Simulation summary

Compound, Symmetry, System, Method, Remark, Substitutional energy [eV]
monoclinic LuO2, No. 12, "scandium dopant on a lutetium site (ScLu), 1 out of 8", SCAN+rVV10, doubtful: it includes the strain energy of another functional's geometry, 0.2
orthorhombic Ba3ZrTi2O9, No. 38, "sulfur dopant on an oxygen site (SO) (next to 1 Ti), 1 out of 18", r2SCAN+D3(BJ)-ATM, -, 3.5
Mg2HgZnTe4, Pm, "I substituting for Te (next to 1 Hg, 1 Mg and 2 Zn), 1 in 16", AM05, -, 0.7
orthorhombic B3Si, No. 74, "sulfur dopant on a silicon site (SSi) (site 2 of 2), 1 out of 8", PET-OMAD-S (machine-learned potential), -, -0.3
trigonal InGa5N3As3, No. 156, "silicon dopant on a nitrogen site (SiN) (site 1 of 3), 1 out of 12", HSE06, -, 1.3
MgZnS2, P-4m2, "Cu substituting for Mg, 1 in 8", r²SCAN, -, 3.4
monoclinic In6N2P3As, No. 8, "silicon dopant on an arsenic site (SiAs), 1 out of 4", r2SCAN+D4, -, 1.9
CaCu2O3, Pmmn, "Bi substituting for Cu, 1 in 16", r2SCAN+D3(BJ)-ATM, doubtful, 0.4
triclinic In4Ga4Se7Te, No. 1, "cadmium dopant on an indium site (CdIn) (site 1 of 4), 1 out of 8", rev-vdW-DF2, doubtful: it includes the strain energy of another functional's geometry, 0.7
hexagonal Ti4N2AsSb, No. 187, "germanium dopant on an arsenic site (GeAs), 1 out of 4", PET-OMat-S (machine-learned potential), -, 0.7
monoclinic Ga2AlP3, No. 6, "silicon dopant on an aluminum site (SiAl) (site 1 of 2), 1 out of 4", PET-OMAD-S (machine-learned potential), -, 0.8
RbP2H3O6, P-1, "Se substituting for P (site 2 of 2), 1 in 4", PBEsol, -, 5.6